First-principles data

r²SCAN molecular dynamics gives the recoil ejection of O from the surface of surface obtained by adding 2.2 O atoms per nm² to bare Al(110) (kick along the outward normal to the O atom, which has 3 O-Al bonds to the surface and is outermost, 0.90 nm² cell at 0 K) (remark: this method missed its lab check on differences between elements' cohesive energies; from the kinematics of one elastic head-on hit from behind, so not a sputtering threshold) a kinematic minimum of the He ion energy for producing the threshold recoil of 14.4 eV, a kinematic minimum of the Ne ion energy for producing the threshold recoil of 9.32 eV, a kinematic minimum of the Ar ion energy for producing the threshold recoil of 11.3 eV, a kinematic minimum of the Kr ion energy for producing the threshold recoil of 17.1 eV, a kinematic minimum of the Xe ion energy for producing the threshold recoil of 23.7 eV and a critical electron-beam energy for recoil ejection of 63.1 keV.
r²SCAN molecular dynamics gives the recoil ejection of O from the surface of hydroxylated monoclinic HfO2(-111), with 2.3 terminal OH and 2.3 bridging OH per nm² (kick along the outward normal to the O atom, which has 3 O-Hf bonds to the surface and lies 1.75 Å below the highest atom, 1.31 nm² cell at 0 K) (remark: not checked against measurements; from the kinematics of one elastic head-on hit from behind, so not a sputtering threshold) a kinematic minimum of the He ion energy for producing the threshold recoil of 16.3 eV, a kinematic minimum of the Ne ion energy for producing the threshold recoil of 10.6 eV, a kinematic minimum of the Ar ion energy for producing the threshold recoil of 12.8 eV, a kinematic minimum of the Kr ion energy for producing the threshold recoil of 19.4 eV, a kinematic minimum of the Xe ion energy for producing the threshold recoil of 27.0 eV and a critical electron-beam energy for recoil ejection of 71.3 keV.
r²SCAN molecular dynamics predicts that the recoil ejection of Cl from the surface of p(2×2)-reconstructed Ge(100) slab (initially adsorbate-free, tilted dimers) with HCl added at an areal density of 6.3 nm⁻² (kick along the outward normal to the Cl atom, which has 1 Cl-Ge bond to the surface and is outermost, 1.28 nm² cell at 0 K) (remark: this method missed its lab check on differences between elements' cohesive energies; from the kinematics of one elastic head-on hit from behind, so not a sputtering threshold) has a kinematic minimum of the He ion energy for producing the threshold recoil of 13.1 eV, a kinematic minimum of the Ne ion energy for producing the threshold recoil of 5.16 eV, a kinematic minimum of the Ar ion energy for producing the threshold recoil of 4.79 eV, a kinematic minimum of the Kr ion energy for producing the threshold recoil of 5.71 eV, a kinematic minimum of the Xe ion energy for producing the threshold recoil of 7.13 eV and a critical electron-beam energy for recoil ejection of 72.1 keV.
r²SCAN molecular dynamics gives the recoil ejection of N from the surface of surface obtained by adding 3.6 N atoms per nm² to bare Mo(110) (kick along the outward normal to the N atom, which has 3 N-Mo bonds to the surface and is outermost, 0.84 nm² cell at 0 K) (remark: this method missed its lab check on differences between elements' cohesive energies; from the kinematics of one elastic head-on hit from behind, so not a sputtering threshold) a kinematic minimum of the He ion energy for producing the threshold recoil of 10.3 eV, a kinematic minimum of the Ne ion energy for producing the threshold recoil of 7.34 eV, a kinematic minimum of the Ar ion energy for producing the threshold recoil of 9.24 eV, a kinematic minimum of the Kr ion energy for producing the threshold recoil of 14.5 eV, a kinematic minimum of the Xe ion energy for producing the threshold recoil of 20.4 eV and a critical electron-beam energy for recoil ejection of 43.5 keV.